AuLa2Rh2 (041) surface in No. 65; RPBE (remark: on (041), next to Au, La and Rh); energy of N2's fragments side by side in RPBE: 0.81 eV